Computed values

LC-ωPBE-D3(BJ)/SMD//B3LYP-D4 run on the aqueous cleavage of the Si-N bond of Si(OSiH3)(NH2)2-NHSiH3 (a cluster model of silicon oxynitride) by acid hydrolysis with H3O⁺, 3 further explicit waters, etchant at 1 mol/L, associative path (remark: this method missed its lab check) finished: ΔG_RC relative to isolated reactants (T = 25 °C) = -7.0 kJ/mol, Gibbs energy of activation Δ‡G for TS1 measured from the isolated reactants (formation of the Si-O bond, 25 °C) = 8.7 kJ/mol, G(first intermediate, adduct) − G(separated reactants) at 25 °C = -16.7 kJ/mol, free energy of intermediate 2 (an adduct) with respect to the isolated reactants at 25 °C = -5.6 kJ/mol, ΔG(INT3, adduct) vs. separated reactants at 25 °C = -61.6 kJ/mol, ΔG (separated reactants → TS4, Si–O bond forms, T = 25 °C) = -24.0 kJ/mol
ωB97M-V//r2SCAN+rVV10 run on unpassivated β-Si3N4(0001), reaction HfCl3* → HfCl2* + Cl* (further dissociation; following HfCl4 → HfCl3* + Cl*; the grafted Hf is bonded to three N of the surface), lateral cell area of 1.50 nm² (remark: not checked against measurements) finished: reaction barrier = 0.68 eV, reverse reaction barrier = 0.23 eV